Calculated properties

HSE06 gives Si on C's site next to a vacancy of C in 4H-SiC (P63mc) (4H polytype, charge +1, spin 1/2, on the quasi-cubic site of C and the quasi-cubic site of C, about C1 symmetry, nucleus: C with 4 Si at 1.86 to 1.90 Å, 3.78 Å from the atom with the most spin) a ¹³C Fermi contact term a of 20.4 MHz, a ¹³C anisotropic hyperfine parameter b (A∥ = a + 2b) of 5.11 MHz, a N↑ − N↓ in the atom's Voronoi cell of 0.046 electrons, a s contribution to the site's PAW-sphere spin magnetisation of 0.004 electrons and a net p-electron spin within the atom's projector augmented-wave sphere of 0.028 electrons.